formula, symmetry, case, theory, C_Q(⁷³Ge) [MHz], net spin within the atom's Voronoi cell [electrons]
argutite (germania), -, "vanadium-for-Ge substitution, charge -1, spin 1, about D2h symmetry, nucleus: Ge with 6 O at 1.85 to 1.93 Å, 3.42 Å from the atom with the most spin, mean of 4 alike", PBEsol on HSE06 geometries, 10.4, 0.005
beta-Ga2O3, C2/m, "Ge on Ga's site next to Mg on Ga's site, charge +1, spin 1/2, on the Ga site with 4 O at a mean 1.84 Å and the Ga site with 6 O at a mean 2.00 Å, about C1 symmetry, nucleus: Ge with 4 O at 1.73 to 1.77 Å, part of the defect, 3.71 Å from the atom with the most spin", DD-PBE0 on HSE06 geometries, 26.6, 0.000